Calculated properties

| Formula | Space group | Case | Functional | Volume per atom [Å^3/atom] |
|---|---|---|---|---|
| hexagonal HfSiC₂ | P6₃mc | - | PET-OMat-S (machine-learned potential) | 13.4 |
| tetragonal Ba₂TiPbO₆ | P4/mmm | - | GGA-PBE | 15.0 |
| monoclinic InGa₅PAs₅ | Cm | (010) biaxial strain, ε = +1.5% | MACE-MPA-0+D3(BJ) (machine-learned potential) | 23.8 |
| Ti3WSi8 | Amm2 | +2% uniaxial strain along [100] | r²SCAN | 14.2 |